Simulation summary

When the P63/mmc WS2(0001)/P42/mnm ZnF2(101) interface is calculated with r²SCAN+rVV10 with HSE06 band edges, the valence offset (film less substrate) is 3.95 eV and the conduction offset (film less substrate) is -0.695 eV. We ran r²SCAN+rVV10 with HSE06 band edges on the I4/m Ba2CaWO6(001)/Cmc21 Sr2Nb2O7(010) interface and found that its valence offset (film less substrate) is 1.18 eV and its conduction offset (film less substrate) is 1.37 eV. When P42/mnm SnO2(100) on P-4m2 InGaP2(100) [zincblende (110)] is calculated with r²SCAN+rVV10 with HSE06 band edges, the valence offset (film less substrate) is -3.02 eV and the conduction offset (film less substrate) is -1.95 eV. We ran r²SCAN+rVV10 with HSE06 band edges on the F-43m CdTe(100)/I-42m Ag2BaGeS4(001) interface, coincidence cell 2 and found that its valence offset (film less substrate) is 0.101 eV and its conduction offset (film less substrate) is -0.234 eV. We ran r²SCAN+rVV10 with HSE06 band edges on the R-3 CaSnF6(01-12)/Cm InGa3N4(010) [wurtzite (11-20)] interface and found that its valence offset (film less substrate) is -4.29 eV and its conduction offset (film less substrate) is 1.49 eV. We ran r²SCAN+rVV10 with HSE06 band edges on the R-3m KErTe2(10-14)/Fd-3m Si(110) interface, coincidence cell 3 (remark: 4f levels left out) and found that its valence offset (film less substrate) is -0.739 eV and its conduction offset (film less substrate) is -0.209 eV. We ran r²SCAN+rVV10 with HSE06 band edges on the P4/nmm NdOBr(001)/P-3m1 TiS2(0001) interface (remark: 4f levels left out) and found that its valence offset (film less substrate) is -1.63 eV and its conduction offset (film less substrate) is 3.25 eV. We ran r²SCAN+rVV10 with HSE06 band edges on the R-3m KPrTe2(0001)/F-43m GaAs(111)B interface, coincidence cell 2 (remark: 4f levels left out) and found that its valence offset (film less substrate) is -0.497 eV and its conduction offset (film less substrate) is -0.202 eV.